The (11-20) surface of Ce2O2S in P-3m1 (3.9 Å film) was studied in MS0 (remark: doubtful: it includes the strain energy of another functional's geometry), where its specific surface energy equals 0.83 J/m2. The (110) surface of Zr2NbAu in P4/mmm (4.8 Å film) was studied in r2SCAN+SOC, where its specific surface energy equals 1.67 J/m2.